hydroxylated m-HfO$_2$(-111) surface with terminal OH, bridging OH and H$_2$O coverages of 2.3, 2.3 and 2.3 nm⁻², Cl atom (bonded to Mo; accepting 2 H bonds from O) of intact adsorbed MoO2Cl2, coverage 0.76 × 10¹⁴ cm⁻²
functional: PBEsol ΔSCF on r2SCAN+rVV10 geometries
remark: not checked against measurements; a bond of the surface opens
core-level Cl 2p3/2 binding-energy shift (relative to Cl bonded to Mo in gaseous MoO2Cl2): -3.47 eV

bare α-quartz SiO2(0001), closed by siloxane bridges, reaction N2H4 → NHNH2* + H* (dissociative adsorption), 1.44 nm² cell
functional: rev-vdW-DF2//r2SCAN+rVV10
remark: r2SCAN+rVV10 missed its lab check on barriers; another bond may react more easily; may be largely strain; the saddle covers only part of the step; the saddle may be that of another motion
activation barrier (from the adsorbed state): 2.43 eV
transition-state energy (relative to the separated reactants): 2.06 eV